Computed values

RbKCu2H4 (space group F-43m)
functional: DFT-HSE06
remark: doubtful: the cell and its end members may not have kept one structure
mixing energy relative to KCuH2 and RbCuH2 in the I-42d structure: 4.058 meV per atom